| crystal | symmetry | system | functional | remark | result |
|---|---|---|---|---|---|
| otherwise clean silicon(001)-2×1, strained by +1.5% in-plane | - | reaction Cl* + H* → HCl(g) (recombinative desorption) at the two atoms of one dimer (Si-Cl and Si-H), 2.44 nm² cell | HSE06-D3(BJ)//r2SCAN+rVV10 | not checked against measurements | net reaction energy to the desorbed, separated products 2.86 eV; reaction energy ΔE before by-product desorption, products adsorbed 2.76 eV; desorption energy of the gaseous product 0.10 eV |
| antipolar orthorhombic (Pbca) HfO2 | - | clamped to the polar phase's (001) plane at -2% biaxial strain, in its own lowest orientation | DFT (r2SCAN) | not checked against measurements | energy relative to the polar orthorhombic Pca2_1 film -45.3 meV per formula unit |
| initially bare Al(110), after adsorbing 13.3 S per nm² | - | 0.90 nm² cell | r2SCAN+rVV10 | a rebuilt layer, which a real surface needn't reach; from a provisional projection | back-bond strength as mean ICOHP before modification, Al–Al bonds that stay intact at surface Al bonding to 1 added S -1.67 eV; post-modification mean ICOHP of surviving Al-Al back bonds at surface Al bonded to 1 added S -1.93 eV |
| interstitial O2 in low-density a-InGaZnO4 (5.53 g/cm³) | - | at a site beside a void where it rests at charge 0 as a triplet O2 molecule, with O bonded to no metal, and O bonded to no metal | HISS | a learned potential made the glass; not checked against measurements, and a related check on crystals missed; one site in one model; includes a lasting rearrangement of the glass | effective electron–electron correlation energy U 0.05 eV |
| one Ni atom in Ru(0001) (substitutional site, top surface layer) | - | - | BEEF-vdW on rescaled rev-vdW-DF2 geometries | the same calculation in rev-vdW-DF2 missed its lab check on pure metals | formation energy of substitutional Ni with respect to elemental solid Ru and ferromagnetic bulk Ni -0.05 eV; ΔE_seg (this site minus the equivalent site at 4.2 Å depth) -0.37 eV |
| amorphous InGaO_x (In/Ga = 1/2) | - | O atom (bonded to 1 In and 2 Ga; 3.06 Å from the defect) at an O vacancy holding two H (charge +2; as one H on metal and a hydroxyl; the missing O was bonded to 4 Ga; nearest metals Ga at 1.8 Å, Ga at 2.0 Å, Ga at 2.2 Å, Ga at 2.2 Å and Ga at 3.3 Å) | DFT (r2SCAN) | not checked against measurements; a learned potential made the glass; without the cell's charged background, about 0.2 eV higher per unit of positive charge; with the core hole its sign may differ | initial-state O 1s core-level binding energy shift relative to the O average in the defect-free film -0.08 eV; initial-state O 1s core-level shift (CLS) from the same atom's binding energy in the pristine structure 0.13 eV |
| pristine Cu(111) | - | O atom (in OS; bonded to S, and to Cu of the surface) of reacted SOCl2 (split into OS (on Cu) and 2 × Cl (on Cu)), coverage 1.14 per nm² | r2SCAN on r2SCAN+rVV10 geometries | other products may be lower | net Bader charge of the oxygen atom in the ground state -1.08 e; Bader atomic charge q(O) in the core-hole final state, hole charge counted -0.74 e; ΔN_Bader of the adsorbate (core-hole state minus ground state, overestimates charge transfer) 0.82 |
| Ag | No. 225 | substitutional Hf atom (HfAg) | PBEsol + defect scattering theory | - | specific residual resistivity (dilute limit) 11.5 μΩ cm per at.% |
| cyclo-C(CHC)CHCHCHCH_ads at the Rh(111) surface | - | - | RPBE//rev-vdW-DF2 | the same calculation in rev-vdW-DF2 missed its lab check | energy of formation from CH4(g) and H2(g) 8.70 eV |
| Sc in place of Al paired with Sc in place of Al at the 180° domain wall on (10-10) in wurtzite AlN | - | the zigzag inversion boundary IDB*, charge 0, defect at (0.333, 0.667, 0) and (-0.333, 0.333, 0.5) of the non-polar parent's cell, one defect per 93 Å² of wall | r2SCAN on r2SCAN+rVV10 geometries | not checked against measurements | defect-to-DW binding energy (positive means attraction) 0.035 eV; abs(ΔE) between the two domains 0.000 eV |
| GaN | - | K substitutional on Ga (KGa) | hybrid DFT (HSE06) | - | minimum K–N interatomic distance in charge state +1 2.35 angstrom; magnitude of the K displacement from its lattice site for defect charge +1 0.07 angstrom; minimum K–N interatomic distance in charge state 0 2.34 angstrom; magnitude of the K displacement from its lattice site for defect charge 0 0.11 angstrom; minimum K–N interatomic distance in charge state -1 2.30 angstrom; magnitude of the K displacement from its lattice site for defect charge -1 0.16 angstrom |
| amorphous TiO2 with 4.1×10¹⁴ OH/cm² | - | reaction [C2H5O]* + HfCl4 → Cl* + [C2H5O]HfCl3 at a full inhibitor layer of ethanol (bound by EtOH + OH* → C2H5O* + H2O; 4.1 per nm²), 1.46 nm² cell, gas at 10 Pa | transition-state theory on rev-vdW-DF2//r2SCAN+rVV10 | not checked against measurements; a higher saddle may lie on the way; no saddle was found; one patch of a glass that a learned potential made; the adsorbed product is only the whole precursor, with a bridging ligand; the products lie above the transition state; with estimated vibrations | lg(r_net / s⁻¹) per site, competing pathways excluded, T = 150 °C 3.8; lg(r_net / s⁻¹) per site, competing pathways excluded, T = 250 °C 4.1; lg(r_net / s⁻¹) per site, competing pathways excluded, T = 350 °C 4.1 |
| NH2/NH-terminated amorphous Si3N4 (4.3 NH2/nm², 4.3 NH/nm²) | - | reaction SiH2I2 → SiH2I* + I*, 1.16 nm² cell | HSE06-D3(BJ)//r2SCAN+rVV10 | not checked against measurements; its edge-sharing tetrahedra may be unusually reactive; one patch of a glass that a learned potential made; the slab has a lower form | reaction energy from the separated reactants to the adsorbed products -1.43 eV |
| initially bare Ge(100), with buckled dimers (p(2×2)), after adsorbing 1.6 Br per nm² | - | 1.28 nm² cell | r2SCAN+rVV10 | this method missed its lab check on level shifts | change in the vacuum level from the unmodified surface, with potentials aligned deep in the slab 0.46 eV |
| polar orthorhombic (space group No. 29) ZrO2 co-substituted with Y (6.25% of cation sites) and Sc (6.25% of cation sites) plus compensating O-site vacancies (3.12% of O sites) | - | stress-free, one quasi-random Zr28Y2Sc2O62 cell, uniform polarization reversal with oxygen crossing the cation planes, through Pbcm | HSE06 on r2SCAN+rVV10 geometries | a more distorted form of the stress-free polar phase is lower | calculated energy gap (at the transition state) 4.71 eV |
| the reaction NHNH* → 2 NH* on Mo/N-terminated β-Mo2N(001) | - | - | rev-vdW-DF2 | not checked against measurements | surface reaction energy ΔE, each adsorbate in its own cell -1.37 eV |
| wurtzite AlN with B on 16.7% of the cation sites, with the dopants filling adjacent basal planes in turn | - | stress-free, Al40B8N48 cell, lowest unconstrained path found for polarization reversal in 48 formula units | r2SCAN+rVV10 | - | VTS per cation 20.14 Å^3; c/a ratio at the transition state 1.576; calculated energy gap (at the transition state) 3.95 eV |
| TaFeP | No. 62 | r2SCAN structure, axes b < a < c | DFT (r2SCAN) | - | Sharvin conductance per unit area through the (001) plane 0.186 ×10¹⁵ S/m²; Sharvin conductance per unit area through the (100) plane 0.173 ×10¹⁵ S/m²; Sharvin conductance per unit area through the (010) plane 0.226 ×10¹⁵ S/m²; Sharvin conductance per unit area through the (110) plane 0.210 ×10¹⁵ S/m²; Sharvin conductance per unit area through the (101) plane 0.183 ×10¹⁵ S/m²; Sharvin conductance per unit area through the (011) plane 0.221 ×10¹⁵ S/m² |
| the gas-phase dissociative ionization e⁻ + Ni(vtms)(CO)2 → Ni(vtms)(CO)⁺ (rearranged) + CO + 2 e⁻ | - | vtms: vinyltrimethylsilane | r2SCAN-D4//ωB97X-D3(BJ) | not checked against measurements; the double hybrid and the other functionals disagree | thermodynamic energy threshold E_thr at 0 K 8.91 eV |
| gas-phase dissociation MoCp2Cl2 → MoCp2Cl + Cl | - | - | PBE0-D3(BJ)//ωB97X-D3(BJ) | not checked against measurements | bond strength (BDE, 0 K) 2.87 eV |
| t-Hf0.5Zr0.5O2:Ba (P42/nmc) with 6.25% Ba on the cation sublattice and 3.12% charge-compensating V_O on the O sublattice | - | clamped to the polar phase's (111) plane at +2% biaxial strain, in its own lowest orientation, one quasi-random Hf15Zr15Ba2O62 cell | r2SCAN+rVV10 | this method missed its lab check; the tetragonal cell is distorted, and is tetragonal only on average | mean static dielectric constant at fixed strain 33.5; out-of-plane static dielectric constant (constant strain, fourfold axis ~55° from the surface normal) 26.7; smallest principal component of the clamped static dielectric tensor 24.0; middle principal static relative permittivity at fixed strain 29.0; largest principal static relative permittivity ε^S 47.4 |
| polar orthorhombic (Pca21) ZrO2 with La on 6.25% of the cation sites and compensating vacancies on 1.56% of the O sites | - | (111) film at -2% biaxial strain, one quasi-random Zr30La2O63 cell | DFT (PBEsol) | not checked against measurements | mean static dielectric constant at fixed strain 27.7; static relative permittivity εr along the film normal at constant strain 29.8; ⟨ε∞⟩ 5.45; long-axis (a) static dielectric constant, strain-clamped 23.1; ε22^S (static) 28.0; static k value along the polar c axis at fixed strain 32.1 |
| amorphous SiO2 with 4.1 OH per nm² | - | reaction Mo(CO)6 → Mo(CO)5* + CO at a full inhibitor layer of benzotriazole (bound by benzotriazole + OH* → C6H4N3* + H2O; 2.1 per nm²), 1.45 nm² cell | r2SCAN+rVV10 | one patch of a glass that a learned potential made; the slab has a lower form | Bader charge of the reacting O atom at the transition state -1.48 e; Bader charge of the reacting Mo atom at the transition state 1.47 e; Bader charge of the reacting C atom at the transition state 1.15 e |
| InN | No. 186 | intrinsic I2 fault on the (0001) plane, under 2% compressive biaxial strain in the plane | LDA on r2SCAN geometries | not checked against measurements | fault energy per unit area 53.8 mJ/m² |